DFT results

When the point defect Au_Cu in monoclinic CuPd6As [C2/m, monoclinic] (substituted fraction x = 1/4) is calculated with PBEsol, the substitution energy E_sub is 0.9 eV.